DFT results

silver fluoride [I4/mmm, tetragonal] / r²SCAN / closest Ag–F contact distance 2.38 angstrom
NiRuRh4 [Pmmm] / r²SCAN / heat of formation 0.05 eV/atom
ThAg2 [P6/mmm, hexagonal] / r²SCAN / mean Bader effective charge Q_B of Th 1.42 e / mean Bader effective charge Q_B of Ag -0.71 e
In2AlAs3 [I-4m2, tetragonal] / r2SCAN+rVV10 shifted to the HSE06 gap / long-wavelength refractive index 3.17 / electronic dielectric constant 10.0 / RI at 589 nm 3.62 / long-wavelength Δn 0.004 / birefringence Δn at 589 nm 0.033 / E_onset (direct absorption, α = 1/μm) 1.22 eV